DFT results

| Compound | Case | Theory | Remark | d$_{TS}$(H–C), reacting atoms [Å] | d$_{TS}$(Ru–O), reacting atoms [Å] | d$_{TS}$(O–H), reacting atoms [Å] | Shortest of the 5 reacting Ru–C distances at the transition state [Å] | Longest of 5 reacting Ru–C distances in the TS geometry [Å] |
|---|---|---|---|---|---|---|---|---|
| model SiOCH: methylated a-SiO$_{2}$, 2.8 Si-CH$_{3}$ nm⁻², 1.4 OH nm⁻² | reaction O-H* + Ru(EtCp)2 → O-Ru(EtCp)* + EtCpH (Ru(EtCp)2 = bis(ethylcyclopentadienyl)ruthenium) at a full inhibitor layer of (dimethylamino)trimethylsilane (bound by SiMe3(NMe2) + H* → SiC3H9* + C2H7N; 0.7 per nm²), in-plane cell area 1.45 nm² | r²SCAN+rVV10 | one patch of a glass that a learned potential made; the slab may have a lower form | 1.35 | 2.14 | 1.26 | 2.18 | 3.02 |